Computed values

Task: estimate the LAK on r²SCAN geometries result for a Zn atom (bonded to 3 O; to 4 O without the defect; 1.71 Å from the defect) at an O vacancy with one H 2.7 Å away (charge -1; as H on metal; the missing O was bonded to 4 Zn; the metals nearest to the vacant site are Zn at 1.6 Å, Zn at 1.7 Å, Zn at 1.7 Å, Zn at 2.8 Å and Zn at 3.1 Å) in non-crystalline In-Zn oxide of metal composition In:Zn = 1:5 (remark: such values missed their lab check; a learned potential made the glass; metals trap two of the electrons, and in HSE06 such forms are almost never as stable as charge +1).
Answer: ⁶⁷Zn NQCC (C_Q) 16.9 MHz